Calculated properties

formula	space group	case	theory	remark	electron work function [eV]
RuIr₃	Pm-3m	(111) surface, 6.6 Å thin film	r²SCAN	-	5.22
Ca3Mg3In2Ga	-	(10-10) film, about 14 Å thick (on the ordered crystal's own axes), with Li for the outermost Ca	HISS	-	3.51
AlSCl	-	neutral Cl-on-S antisite defect (ClS) in a sheet, calculated in a cell of 36 atoms	r²SCAN	doubtful	4.00
Pt2AuZn3	P4/mmm	(110) surface, 6.0 Å film	GGA-PBEsol	-	4.85